Simulation summary

Task: estimate the r²SCAN result for W6RuPt (Pm-3).
Answer: formation energy per atom 0.08 eV per atom

Q: What does r2SCAN+rVV10 give for SiB4As3 (P-43m)?
A: The formation energy per atom is 0.01 eV per atom.

Task: estimate the r²SCAN result for AlN₂Y (I-42d).
Answer: formation energy per atom -1.54 eV per atom

Q: What does r2SCAN+rVV10 give for O₈Si₂Sr₂Th (R-3m)?
A: The formation energy per atom is -3.50 eV per atom.

Q: What does r²SCAN give for CMgN₃Y (R3m)?
A: The formation energy per atom is -1.08 eV per atom.

Task: estimate the r2SCAN+U result for alpha1-chromium(II) diphosphate.
Answer: formation energy per atom -2.33 eV per atom

Q: What does r²SCAN give for P₄Si₃ (P2₁/m)?
A: The formation energy per atom is -0.12 eV per atom.

Q: What does PBE0 give for BaMg(TeO3)2 (Pnma)?
A: The formation energy per atom is -1.85 eV per atom.